Crystal & Symmetry & Case & measured & Functional & Remark & Result \\
\hline
cubic Cs$_2$F$_6$Pd & Fm$\bar{3}$m & - & - & mBJ & - & conduction-band effective mass 7.37 m_e \\
Ba2TiSnO6 & P4mm & - & - & GGA-PBE & - & volume per atom 14.1 Å3/atom \\
orthorhombic ordered Sn$_{0.5}$Ge$_{0.5}$O$_2$ & Pmn2$_1$ & neutral tin vacancy defect ($\mathrm{Vac_{Sn}}$), 24-atom simulation cell & - & LDA & - & net spin magnetization integrated over the cell 3.94 Bohr magnetons; largest atomic spin magnetic moment 0.577 Bohr magnetons \\
trigonal Se$_6$Sn$_2$Ti & P$\bar{3}$m1 & indium replacing tin ($\mathrm{In_{Sn}}$), substitution level 1/8 & - & PBE+D3(BJ) & - & largest atomic spin magnetic moment 0.074 Bohr magnetons \\
Cd10Se8TeS & C222 & - & - & Stillinger-Weber (force field) & - & volume per atom 28.0 Å3/atom \\
orthorhombic Ge$_3$Si$_2$Sn & Imm2 & - & - & GGA-PBEsol & - & calculated min. direct gap 0.523 eV \\
trigonal AuNiPdSn & P3m1 & - & - & GGA-PBE & doubtful: it includes the strain energy of another functional's geometry & formation energy per atom 0.01 eV atom⁻¹ \\
t-O$_2$Zr & - & (100)-oriented surface, film thickness 7.2 Å & O2Zr (tetragonal, P42/nmc): mean surface energy = 0.9 J/m² (powder, nanostructure, surface enthalpy, nanocrystalline, area from XRD crystallite size, oxide melt solution calorimetry) & GGA-PBE & doubtful: it includes the strain energy of another functional's geometry & surface energy γ 0.98 J/m² \\